Computed values

Task: estimate the DFT-r2SCAN result for tetragonal Ca₂Pd₂Sb (P4/mbm).
Answer: mean atomic volume 23 Å^3/atom

Task: estimate the DFT-r2SCAN result for the (010) surface of SnIr2Te2S (Pc) (remark: on (010), next to Ir).
Answer: energy barrier for CH₄ dissociation from the molecularly adsorbed state (r²SCAN) 0.37 eV, kinetic barrier to dissociative adsorption of CH₄ gas with the r2SCAN meta-GGA 0.27 eV and r2SCAN saddle-point energy for CH₄ dissociation 0.27 eV

Task: estimate the DFT-r2SCAN result for tetragonal W₂Sn (P4/nmm).
Answer: formation enthalpy 0.3 eV atom⁻¹

Q: What does DFT-r2SCAN give for tetragonal LaB₃N(110) (I4/mmm)?
A: The surface energy per unit area is 1.4 J/m².

Q: What does DFT-r2SCAN give for hexagonal Li₂MgHf₂N₄ (P6₃/mmc)?
A: The formation enthalpy is -1.5 eV atom⁻¹.

Task: estimate the DFT-r2SCAN result for tetragonal Ta₄WSi₃ (I4/mcm).
Answer: mean atomic volume 15 Å^3/atom

Q: What does DFT-r2SCAN give for Mn5Co3B32 (P2/m)?
A: The formation enthalpy is -0.2 eV atom⁻¹.

Task: estimate the RPBE result for tetragonal MgPdAu₂(111) (P4/mmm) (slab: large).
Answer: H adsorption energy (RPBE) -0.01 eV, CO adsorption energy using the revised PBE functional of Hammer, Hansen and Nørskov -0.88 eV and RPBE adsorption energy difference ΔE_H − ΔE_CO 0.87 eV

Task: estimate the DFT-HSE06 result for monoclinic Ag₂GaAlO₄ (Pc).
Answer: theoretical direct gap Eg^dir 2.31 eV, theoretical band-gap energy (incl. SOC) 2.11 eV, ρ 5.87 g/cc and energy relative to competing phases 46 meV/atom

Task: estimate the r2SCAN+rVV10 result for monoclinic In₃SbSe₃ (Pm).
Answer: compression modulus 27 GPa

Task: estimate the r2SCAN+rVV10 result for monoclinic CsHf₂Te₃Se(001) (P2₁/m).
Answer: surface energy per unit area 0.2 J/m²

Task: estimate the r2SCAN+U result for monoclinic CuScTi₁₂O₂₆ (C2/m).
Answer: formation enthalpy -3.2 eV atom⁻¹

Q: What does DD-RSH-CAM give for orthorhombic Dy₂NCl₃ (Pbcn) (remark: 4f levels left out)?
A: The theoretical bandgap difference (lowest direct − fundamental, DD-RSH-CAM) is 0.05 eV.

Task: estimate the r2SCAN+rVV10 result for tetragonal Mg₅Bi₂Te₂(100) (P4₂/nmc).
Answer: surface energy per unit area 0.5 J/m²

Task: estimate the DFT-r2SCAN result for orthorhombic Ca₁₅Eu(O₂)₁₆ (Amm2) (remark: the magnetic order is undecided).
Answer: net magnetization 0.1 μB/atom

Task: estimate the DFT-r2SCAN result for orthorhombic Sc₂ZrO (Cmmm).
Answer: mean atomic volume 18 Å^3/atom

Task: estimate the DFT-r2SCAN result for an interstitial H atom in rhombohedral MgWN₂ (R3m) (remark: may include the filling of a band).
Answer: H binding energy (one added atom) -3.15 eV

Task: estimate the DFT-r2SCAN result for trigonal ThHf₂N₃ (P-3m1).
Answer: mean atomic volume 13 Å^3/atom

Q: What does DFT-r2SCAN give for tetragonal CaPbW₂O₈ (I-4)?
A: The modulus of rigidity (G) is 32 GPa and the elastic modulus is 84 GPa.

Q: What does r2SCAN+rVV10 give for triclinic Na₈(O₂)(OH)₆(-111) (P-1)?
A: The VBM depth below vacuum is 3.4 eV.

Task: estimate the r2SCAN+U ΔSCF, scaled to measurement result for Li4Sr4Ga3AlN8 (P1).
Answer: estimated lowest 4f→5d absorption energy of Ce³⁺ 2.07 eV

Q: What does r2SCAN with independent particles and HSE06's gap give for tetragonal LiCuP₂N₄ (I-4) (gap: HSE06, wavelength: 589, thickness: 500)?
A: The polarization-dependent absorption edge shift is 0.09 eV, the absorption coefficient at 589 nm is 0.00 per μm, the photovoltaic efficiency limit for an absorber thickness of 500 nm is 0.0 %, the independent-particle electronic dielectric constant is 4.58 and the Abbe coefficient is 35.1.

Q: What does DFT-r2SCAN give for hexagonal SrPtSb(11-22) (P-6m2)?
A: The workfunction is 3.7 eV.

Q: What does DFT-HSE06 give for cubic Tl₂ZnO₄ (Fd-3m)?
A: The theoretical electronic band gap is 1.1 eV.